DFT results

Li atom inserted into amorphous SiOCN containing 11% H, average of the lowest-energy sites of the cells
functional: DFT-r2SCAN
remark: not checked against measurements; the glass is a bond-switching model; charge or spin leaves the guest in some cells
(+/0) donor level above the valence band: 3.60 eV

substitutional In on the N site (In_N) in freestanding monolayer h-BN
functional: dielectric-dependent range-separated hybrid r2SCAN
remark: such values missed their lab check
(+/0) donor level above the valence band: 2.99 eV
(+1/0) transition level referenced to vacuum: -4.85 eV
(0/-) acceptor level above the valence band: 6.01 eV
(0/-1) transition level referenced to vacuum: -1.83 eV

beta-silicon nitride (P63/m, hexagonal), silicon self-interstitial (Si_{i}), spin magnetic moments of 0 and 1 μB in charge states 0 and -1, respectively
functional: DD-r2SCAN
remark: the spin is unsure
(0/-) acceptor level above the valence band: 4.58 eV
(0/-) acceptor level below the conduction band: 2.37 eV

HfZrO4 (Cmmm), Na on Zr's site
functional: DFT-HSE06
remark: the host's gap may be too narrow
(+/0) donor level above the valence band: 0.53 eV
(+/0) donor level below the conduction band: 4.79 eV
(0/3-) transition level above the valence band: 1.06 eV
(0/3-) transition level below the conduction band: 4.25 eV

cubic gallium arsenide, tin-for-arsenic substitution (SnAs), minimum-energy configuration at every charge state
functional: DD-r2SCAN
(0/-) acceptor level above the valence band: 0.23 eV
rate of change with pressure of ET − EV for the (0/-1) level: 0 meV/GPa
pressure coefficient of EC − ε(0/-1): 114 meV/GPa
measured: GaAs (F-43m): defect level above the valence band 171 meV (for Sn, acceptor, As site)

sellaite (magnesium fluoride), silicon interstitial (Si_{i})
functional: G0W0@r2SCAN + r2SCAN relaxation energies
remark: a lower state may be missing; an unsure finite-size correction; the host's gap may be too narrow; the guest may have taken a host atom's site; not converged with the cell's size; not checked against measurements
(4+/2+) transition level above the valence band: 6.27 eV
(2+/+) double donor level above the valence band: 8.74 eV

F on S's site in free-standing monolayer GaS
functional: rev-vdW-DF2
remark: such values missed their lab check
(+/0) donor level above the valence band: 1.32 eV
(+/0) donor level below the conduction band: 1.11 eV
(+1/0) transition level referenced to vacuum: -5.13 eV
(0/-) acceptor level above the valence band: 1.70 eV
(0/-) acceptor level below the conduction band: 0.73 eV
(0/-1) transition level referenced to vacuum: -4.75 eV

monoclinic hafnium oxide, nitrogen-hydrogen pair (N_{i}–H_{i}), total spin moment of 0 μB in the +2 charge state and 1 μB in the +1 charge state, with a metastable structure in the +1 charge state
functional: DD-r2SCAN
remark: one charge is never the lowest (negative U)
(2+/+) double donor level above the valence band: 5.53 eV
(2+/+) double donor level below the conduction band: 1.05 eV

cubic SrTiO3 (Pm-3m), interstitial Al
functional: HSE06 + a hydrogenic model with r2SCAN's band mass
remark: a lower state may be missing; the host's gap is unsure; this method missed its lab check
(3+/2+) triple donor level above the valence band: 3.33 eV
(3+/2+) triple donor level below the conduction band: 0.00 eV
(2+/+) double donor level above the valence band: 3.33 eV
(2+/+) double donor level below the conduction band: 0.00 eV
(+/0) donor level above the valence band: 3.33 eV
(+/0) donor level below the conduction band: 0.00 eV

monoclinic zirconia, potassium-for-zirconium substitution (KZr)
functional: DFT-HSE06
remark: the carriers may be the host's own; a charge may not be stable; the host's gap may be too narrow
(+/0) donor level above the valence band: 0.65 eV
(+/0) donor level below the conduction band: 4.62 eV

sphalerite zinc selenide, silver-for-zinc substitution (AgZn)
functional: r2SCAN with HSE06 band edges + a polaron self-interaction correction
remark: less sure for a partly filled d or f shell; may be too deep; the host's gap may be too narrow; this method missed its lab check
(0/-) acceptor level above the valence band: 0.75 eV
(0/-) acceptor level below the conduction band: 1.67 eV
measured: ZnSe (F-43m): defect level above the valence band 430 meV (for Ag, acceptor), defect level above the valence band 0.431 eV (for Ag, acceptor, approximate value, photoluminescence)

in-layer O interstitial defect in free-standing ML 2H-WSe2
functional: DFT-HSE06
remark: such values missed their lab check
(0/-) acceptor level above the valence band: 2.33 eV
(0/-) acceptor level below the conduction band: -0.25 eV
(0/-1) transition level referenced to vacuum: -3.15 eV